An O atom (neighbours Ga at 1.88 Å (which has 4 O), In at 2.07 Å (5 O), Ga at 2.14 Å (5 O), In at 2.42 Å (4 O); 3.25 Å from the defect) at an O vacancy (charge +1; the missing O was bonded to 1 In, 1 Ga and 1 Zn; nearest metals Zn at 1.9 Å, In at 2.1 Å, Ga at 2.1 Å, Ga at 3.1 Å and Zn at 3.7 Å) in InGaZnO<sub>4</sub> (amorphous, low density, 4.75 g/cm³) was studied in LAK on r2SCAN geometries (remark: a learned potential made the glass; this form is never the stable one in HSE06), where its s-orbital spin population in the atom's PAW sphere equals 0.004 electrons and its p spin population ρ<sub>p</sub> inside the atom's PAW sphere equals 0.040 electrons.